When an N atom (bonded to O and N) of intact adsorbed N2O on pristine aluminum (111) substrate (surface coverage 0.91 nm⁻²) is calculated with r2SCAN on r2SCAN+rVV10 geometries (remark: at best metastable, as a reacted form is lower), the Bader charge on N in the ground state is 0.22 e, the Bader charge of N with the core hole (hole charge included) is -0.24 e and the Bader electrons gained by the adsorbate upon core-hole creation (overestimates the charge transfer) is 1.17.